Task: estimate the rSCAN result for Ca2MgRhO6 (R-3, no. 148) ((0001)-plane biaxial strain: -3.6%) (remark: not the ground state).
Answer: magnetization M 0.00 μB per atom

Task: estimate the r2SCAN meta-GGA result for ZrNbGaC (P-6m2, no. 187).
Answer: E_form -0.75 eV/atom

Task: estimate the AM05 result for CaLaFe4Ge4 (P4/mmm, no. 123).
Answer: average DOS within approximately ±0.2 eV of the Fermi level 0.866 states/eV per atom, near-EF spin polarization -16.76 % and largest single-site spin moment (m_max) 2.302 μB

Task: estimate the DFT-LDA result for Ga3NAs2 (I-4m2) (+1.6% biaxial strain in the (001) plane).
Answer: average volume per atom 18.4 A^3/atom